Calculated properties

Calculations on orthorhombic CrB (+1.5% shear, axes [001] and [100]) with r2SCAN+rVV10 yield a near-Fermi-level density of states (DOS, window half-width ≈ 0.2 eV) of 0.599 states/eV per atom, an average band velocity magnitude at EF of 3.635 10⁵ m/s, a ΔE vs. the undeformed cell of 1.747 meV per atom and a shear stress σs of 4.565 GPa.
With r2SCAN+D3(BJ), we obtain for RuBi4Cl2 (space group I4/m) an average volume per atom of 30 Å^3/atom.
Calculations on BAl3P2As2 (space group No. 35) with PBEsol yield a theoretical Eg^dir of 0.775 eV.
Calculations on Ta3B4 (space group Immm) (+1.5% shear strain between [100] and [001]) with PET-OMat-S (machine-learned potential) yield a ΔE vs. the undeformed cell of 1.477 meV per atom and a shear stress σs of 3.055 GPa.
Calculations on Al3Ga2B3N8 (space group No. 187) with MACE-MPA-0+D3(BJ) (machine-learned potential) yield an average volume per atom of 12 Å^3/atom.
With HISS, we obtain for In4Al2Ba3 (space group No. 12) (at a pressure of 1.5 GPa) a near-Fermi-level density of states (DOS, window half-width ≈ 0.2 eV) of 0.357 states/eV per atom.
With HSE06, we obtain for Pb4Cd3S3Se4 (space group No. 160) a theoretical energy gap of 1.0 eV.
With r2SCAN, we obtain for Ta4Nb2C3 (space group P3m1) a crystallographic density Dx of 12.54 g/cm³, an average nearest-neighbor distance ⟨dNN⟩ of 2.190 Å, a lattice parameter a of 3.118 Å, a cell length c of 14.87 Å and a mean distance between the niobium site and the 3 closest atoms of 2.201 Å.
With optPBE-vdW, we obtain for γ-PdCl2 (space group No. 14) a G_VRH of 9.45 GPa, a Hill-averaged Young's modulus of 24.92 GPa and a Voigt-Reuss-Hill Poisson ratio ν_VRH of 0.318.
With SCAN, we obtain for HfSiC2 (space group No. 186) a formation energy of -0.2 eV/atom.
With r2SCANh, we obtain for Tl2PtF6 (space group No. 164) (under uniaxial strain of -3% in the [1-100] direction) a theoretical Eg^dir of 3.546 eV and a median photon energy hν for optical transitions of 8.183 eV.
With rVV10, we obtain for C6H2F4O2 (space group No. 14) an average volume per atom of 10 Å^3/atom.
Calculations on CuRuTi (space group No. 107) with AM05 yield an average volume per atom of 13 Å^3/atom.
With PBEsol, we obtain for PbZr2La (space group No. 63) (at the lattice parameters of LaZr2Sn) a θD^el of 178.7 K.
With PBEsol, we obtain for SnPdTeSe3 (space group No. 4) (+2% uniaxial deformation along [010], cell otherwise fixed) a near-Fermi-level density of states (DOS, window half-width ≈ 0.4 eV) of 0.321 states/eV per atom, a ΔE vs. the undeformed cell of 2.586 meV per atom and a uniaxial stress (tension positive) of 1.583 GPa.
Calculations on a two-dimensional structure of Ge2SeTe with WC yield a theoretical energy gap of 0.6 eV.
Calculations on W3TaC2N2 (space group No. 8) (under uniaxial strain of +1.6% in the [001] direction) with r2SCAN yield a near-Fermi-level density of states (DOS, window half-width ≈ 0.2 eV) of 0.219 states/eV per atom, a ΔE vs. the undeformed cell of 5.062 meV per atom and a uniaxial stress (tension positive) of 9.609 GPa.
With PET-OMat-S (machine-learned potential), we obtain for stannite SnMnCu2S4 a formation energy of -0.4 eV/atom.
Calculations on Hg3Cd3Se5Te (space group No. 156) with PBEsol+D3 (remark: doubtful: it includes the strain energy of another functional's geometry) yield a formation energy of -0.3 eV/atom.
Calculations on Au3Ta (space group No. 187) with HSE06 yield a K0 of 156 GPa.
Calculations on BeCd5Se4Te2 (space group No. 156) with PET-OMat-S+D3(BJ) (machine-learned potential) (remark: without LO-TO splitting) yield a highest optical phonon frequency at Γ of 518 cm^-1.
With OFR2, we obtain for Fe2NbSr3S9 (space group No. 164) an average volume per atom of 20 Å^3/atom.
Calculations on CdS (space group No. 160) (under uniaxial strain of -3% in the [1-100] direction) with HSE06 yield a cell length c of 51.23 Å, a crystallographic density Dx of 4.741 g/cm³, an average nearest-neighbor distance ⟨dNN⟩ of 2.537 Å, a minimum first-shell distance around S of 2.536 Å, a longest S bond length in the first coordination shell of 2.551 Å and a mean strain normal to the load axis of 1.054 %. Measurements on unstrained CdS (P63mc) find a density of 4.82 g/cm³ (300 K).
With PBEsol, we obtain for MnZrF6 (space group R-3) a G_VRH of 20.69 GPa, a Hill-averaged Young's modulus of 40.63 GPa, a C11 of 37.41 GPa, a C12 of -14.18 GPa, a C13 of 10.67 GPa and a C33 of 41.83 GPa.
Calculations on Nb6Cr5Ni (space group Immm) with SevenNet-0 (machine-learned potential) yield an average volume per atom of 15 Å^3/atom.
With HSE06+BSE, we obtain for TiHfMg4O8 (space group No. 2) a lowest direct exciton binding energy of 1.318 eV, a photon energy of the first optically allowed exciton resonance of 3.809 eV and an index of refraction n at a wavelength of 589 nm accounting for electron-hole attraction of 1.992.
With LDA, we obtain for FeBe5 (space group No. 216) a near-Fermi-level density of states (DOS, window half-width ≈ 0.2 eV) of 0.555 states/eV per atom, a degree of spin polarisation around EF of -37.54 %, a highest spin moment of any atom of 1.013 Bohr magnetons, a magneto-crystalline anisotropy energy per atom (positive values indicate an easy axis) of 0.000 meV per atom, a K_MCA (> 0 for an easy axis) of 0.000 MJ/m³ and a M_orb for the most magnetic atomic species of 0.098 Bohr magnetons.
Calculations on Ca2La2Pd2CuAg (space group Cm) (at 1.5 GPa) with r2SCAN yield a theoretical energy gap of 0.0 eV.
With r2SCAN, we obtain for Co4MoNb5 (space group No. 123) an average volume per atom of 15 Å^3/atom.
Calculations on MoMnFeGa (space group P-43m) with PBEsol yield a formation energy of -0.1 eV/atom.
With r2SCAN, we obtain for r-Al2Ti ((001)-plane biaxial strain: +3%, cell clamped out of plane) a near-Fermi-level density of states (DOS, window half-width ≈ 0.4 eV) of 0.439 states/eV per atom, a ΔE vs. the undeformed cell of 23.07 meV per atom and a mean in-plane stress (negative in compression) of 7.488 GPa.
With PBEsol, we obtain for MnAgS2 (space group No. 160) (at the lattice parameters of AgMnSe2) a near-Fermi-level density of states (DOS, window half-width ≈ 0.2 eV) of 0.433 states/eV per atom, an average band velocity magnitude at EF of 2.842 10⁵ m/s, a degree of spin polarisation around EF of 96.10 %, a highest spin moment of any atom of 3.787 Bohr magnetons, a magneto-crystalline anisotropy energy per atom (positive values indicate an easy axis) of 0.006 meV per atom and a K_MCA (> 0 for an easy axis) of 0.047 MJ/m³.